Computed values

| formula | space group | case | functional | remark | result |
|---|---|---|---|---|---|
| half-Heusler TiCoAs | - | - | LDA | doubtful | hole effective mass (harmonic mean over directions) 1.325 m_0 |
| PbMgS2 | P3m1, #156 | external pressure of 4 GPa | optB86b-vdW | - | hole effective mass (harmonic mean over directions) 0.578 m_0 |
| Ba2SeH2 | I4/mmm | -0.8% uniaxial strain along [100] | r2SCAN | doubtful: two programs disagree under PBEsol | hole effective mass (harmonic mean over directions) 2.323 m_0 |
| MgCd3Te4 | P-43m, #215 | - | PBEsol | - | hole effective mass (harmonic mean over directions) 0.211 m_0; Hill shear modulus 13.20 GPa; Hill-averaged Young's modulus 35.65 GPa; elastic tensor component C11 50.37 GPa; elastic tensor component C12 34.42 GPa |
| Cs2SiCl5Br | I4mm, #107 | - | r2SCAN+D3(BJ) | doubtful | hole effective mass (harmonic mean over directions) 1.649 m_0 |
| PbMg7S6Se2 | P3m1 | on the lattice of CdMg7S6Se2 | r2SCAN+rVV10 | - | hole effective mass (harmonic mean over directions) 3.453 m_0 |
| Ba2SrTa2O8 | R-3m, #166 | with the lattice vectors of Ba2SrV2O8 | SOGGA | - | hole effective mass (harmonic mean over directions) 2.545 m_0 |
| Sr5Bi2OTe | P4/mmm, #123 | - | PBEsol | - | hole effective mass (harmonic mean over directions) 0.157 m_0 |
| YAlCO | R-3m, #166 | -1.6% uniaxial deformation along [11-20] | vdW-DF-C09 | - | hole effective mass (harmonic mean over directions) 0.422 m_0 |
| Ga7AlS8 | P3m1, #156 | biaxially strained by +2% in the (0001) plane | rVV10 | - | hole effective mass (harmonic mean over directions) 0.336 m_0; elastic strain energy 6.848 meV atom⁻¹; average in-plane stress (σxx + σyy)/2 (tensile > 0) 2.369 GPa |
| CTe2 (carbon ditelluride) | Pbcn, #60 | biaxially strained by +2.4% in the (001) plane | rVV10 | - | hole effective mass (harmonic mean over directions) 0.553 m_0; elastic strain energy 1.984 meV atom⁻¹; average in-plane stress (σxx + σyy)/2 (tensile > 0) 0.376 GPa |
| Pb2S3 | C2/c, #15 | - | PBEsol | - | hole effective mass (harmonic mean over directions) 0.372 m_0 |
| SnO (stannous oxide) | Cmce, #64 | external pressure of 6 GPa | GLLB-SC | - | hole effective mass (harmonic mean over directions) 0.872 m_0 |
| WMo2Se6 | P-6m2 | - | rev-vdW-DF2 | - | hole effective mass (harmonic mean over directions) 1.171 m_0 |
| Hf2TeSeH2Br2 | Pm, #6 | - | r2SCAN+D3(BJ) | - | hole effective mass (harmonic mean over directions) 0.649 m_0; 50th-percentile optical transition energy 5.287 eV |
| Be2Si2NAs3 | C2 | - | PBEsol | - | hole effective mass (harmonic mean over directions) 0.448 m_0; 50th-percentile optical transition energy 4.275 eV |
| C2Cl4N3P | Cmcm, #63 | external pressure of 2 GPa | r2SCAN+rVV10 | - | hole effective mass (harmonic mean over directions) 1.498 m_0 |
| C4H6N6O3 | C2/c, #15 | external pressure of 1 GPa | r2SCAN+D3(BJ)-ATM | doubtful | hole effective mass (harmonic mean over directions) 4.273 m_0 |
| KNaTa2O6 | Amm2, #38 | - | vdW-DF-C09 | doubtful | hole effective mass (harmonic mean over directions) 1.483 m_0 |
| Na2AgCuTe2 | P-6m2 | - | PBEsol | doubtful: the gap is so narrow that the bands may be inverted | hole effective mass (harmonic mean over directions) 0.089 m_0 |
| CsRbNa2Cd2O4 | C2 | - | r2SCAN | - | hole effective mass (harmonic mean over directions) 1.496 m_0 |
| CaSO | Imm2 | - | AM05 | - | hole effective mass (harmonic mean over directions) 1.205 m_0 |
| PdTe2Br6 | P-1, #2 | - | MS-B86bl | - | hole effective mass (harmonic mean over directions) 1.646 m_0 |
| ICl3 (iodine trichloride) | P-1, #2 | - | vdW-DF-cx | - | hole effective mass (harmonic mean over directions) 2.371 m_0 |